Q: What does r²SCAN+rVV10 give for Al3CO2 in P3, No. 143?
A: The mean atomic volume is 10.4 Å³/atom.

Q: What does r2SCAN give for intermetallic Fe2Pd3CuAl6 in P4/mmm, No. 123?
A: The shear modulus is 76 GPa and the E is 195 GPa.

Q: What does r²SCAN+rVV10 give for the (001) surface of Li3CaCuTe3 in I-4m2?
A: The surface energy is 0.39 J/m².

Task: estimate the the relaxation of a second structure type (r²SCAN) result for NaCdP in P63/mmc.
Answer: calculated Kohn–Sham gap change on transformation to the half-Heusler phase -0.23 eV and volume change on transformation to the half-Heusler structure -4.2 %